Calculated properties

Compound, Space group, Case, Method, Remark, Result, measured
diiron silicide (Fe₂Si), "P3̄m1, no. 164", strained +2.25% in shear between [0001] and [112̄0], GGA-PBEsol, -, lowest optical-branch frequency at the BZ center (negative for an imaginary mode) 220.5 cm⁻¹, -
Zr2MoAu, Fm-3m, "+3% biaxial strain in the (001) plane, other dimensions held", GGA-PBEsol, -, lowest optical-branch frequency at the BZ center (negative for an imaginary mode) 106.4 cm⁻¹, -
Mg2HgZnS4, R3m, -, HSE, -, calculated electronic band gap 2.11 eV, -
AlRhTi, "P6₃/mmc, no. 194", -, r²SCAN, -, ρ_calc 6.720 g/cc; average nearest-neighbor distance 2.567 Å; cell parameter a 4.408 Å; c-axis lattice parameter 5.221 Å; average distance from the Rh site to its 11 nearest neighbors 2.729 Å, -
B1 beryllium oxide, -, -, r2SCANh, -, calculated lowest direct band-gap energy E_dir 10.65 eV, BeO (P63mc): band gap = 10.6 eV
AlCu₅Hf, "P4/mmm, no. 123", -, GGA-PBEsol, -, calculated electronic band gap 0.00 eV, -
B₂AsP, "Cm, no. 8", -, AFQMC, -, cohesive energy (E_coh) 4.915 eV/atom, -
AlNi₇, "I4/mmm, no. 139", "+1.5% biaxial strain in (100), no Poisson relaxation", PET-OMat-S (machine-learned potential), -, strain energy E_s 6.277 meV/atom; half-trace of the in-plane stress tensor (compression negative) 5.835 GPa, -
Hf2Mn3Ir, R-3m, -, HSE, not the ground state, polycrystalline transverse sound velocity 2.769 km s⁻¹; elastic-constant Debye temperature T_D 355.9 K, -
BiSnCu, "F4̄3m, no. 216", -, RPA@r2SCAN, doubtful: it includes the strain energy of another functional's geometry, formation energy per atom 0.10 eV/atom, -
GaCd₂Au, "R3m, no. 160", lattice fixed to that of AuIn₂Ga, r2SCAN+SOC, -, average DOS within approximately ±0.2 eV of the Fermi level 0.376 states/eV per atom; average Fermi velocity 10.02 10⁵ m/s, -
Co₃Al₃Ta₂, "C222, no. 21", -, LAK, doubtful: it includes the strain energy of another functional's geometry, formation energy per atom -0.07 eV/atom, -
GaGeO₃, "P3̄1m, no. 162", -, GGA-PBEsol, -, hole effective mass (harmonic mean over directions) 0.821 m_e; G_VRH 57.93 GPa; Young's modulus (Voigt–Reuss–Hill average) 150.7 GPa; C11 264.5 GPa; C12 93.58 GPa, -
KHO, "P2₁, no. 4", -, DD-r2SCANH, -, calculated electronic band gap 8.23 eV, -
AlRh₃, "P6₃/mmc, no. 194", lattice fixed to that of Rh₃In, GGA-PBEsol, -, average DOS within approximately ±0.2 eV of the Fermi level 0.914 states/eV per atom, -
barium zirconate (BaZrO₃), "I4/mcm, no. 140", -3% (001) biaxial strain, r²SCAN, -, static ε_r 45.4, "unstrained BaZrO3 (perovskite, Pm-3m): static permittivity = 43 (298 K)"